Simulation summary

When Nb3Sb (#223) is calculated with DFT-r2SCAN, the K_0 is 180 GPa.
We ran MACE-MPA-0+D3(BJ) (machine-learned potential) on AuSbO4 (#15) and found that its K_0 is 36 GPa.